Calculated properties

r2SCAN run on K interstitial in a-W2N, seeded in the largest open-volume sites and relaxed, site-averaged (remark: a learned potential made the glass) finished: Bader charge of K (at the easiest hop's saddle) = 0.60 e, Bader volume of K (at the easiest hop's saddle) = 13.7 Å³, magnetic moment of K (at the easiest hop's saddle) = 0.0 μB, distance from K to its nearest atom (at the easiest hop's saddle) = 2.31 Å
B2GP-PLYP-D3(BJ)//ωB97X-D3(BJ) run on gas-phase dissociation OiPr → MeCHO + CH3, parent molecule: isopropoxyl radical (remark: not checked against measurements) finished: bond dissociation energy at 0 K = 0.16 eV
RPBE-D3//r2SCAN+rVV10 run on HNEt2 adsorbed on fluorinated monoclinic HfO2(-111), with 18.3 F per nm², associative (non-dissociative) adsorption at 0.76 nm⁻² (remark: not checked against measurements; the surface is metastable, as it has a lower form; a bond of the surface opens) finished: adsorption energy (negative if bound) = -1.03 eV
ωB97M-V/C-PCM//B3LYP-D4 run on the aqueous cleavage of the Si-O bond of Si(NHSiH3)2(OH)-OSiH3 (a cluster model of silicon oxynitride) by HF with H3O⁺, 3 further explicit waters, etchant at 1 mol/L, its parts already together, associative path (remark: this method missed its lab check; the change with temperature is unreliable) finished: log10 of the Eyring rate per bond in s⁻¹ (80 °C, 1 mol/L of preassociated etchant) = 6.7
HSE06 + Boltzmann transport with a constant mean free path run on YGa6 (P4/nbm), r2SCAN structure (remark: the same calculation in r2SCAN missed its lab check; so anisotropic that a polycrystal's value can lie far from the mean) finished: ordinary weak-field Hall coefficient at 295 K (negative if electron-like) (field along a) = -5.19 ×10⁻¹⁰ m³/C, ordinary weak-field Hall coefficient at 295 K (negative if electron-like) (field along c) = 0.577 ×10⁻¹⁰ m³/C, ordinary weak-field Hall coefficient at 295 K (negative if electron-like) (averaged over directions) = -3.27 ×10⁻¹⁰ m³/C
PBEsol on HSE06 geometries run on beta-silicon nitride, phosphorus-on-nitrogen substitution, charge +1, spin 1/2, on the N site with 3 Si at a mean 1.73 Å, about C3h symmetry, nucleus: Si with 4 N at 1.72 to 1.74 Å, 3.97 Å from the atom with the most spin, mean of 6 alike (remark: this charge is never the stable one) finished: net spin on the atom (in its Voronoi cell) = 0.000 electrons
B2GP-PLYP-D3(BJ)//ωB97X-D3(BJ) run on gaseous MoCl(OH), name: chloro(hydroxo)molybdenum (remark: not checked against measurements; spin-contaminated) finished: vertical electron affinity = 0.87 eV
HSE06 run on C15 CsBi2, at the r2SCAN equilibrium geometry (remark: without dispersion, so weakly bound layers or chains may lie too far apart) finished: mean Fermi velocity = 12.0 ×10⁵ m/s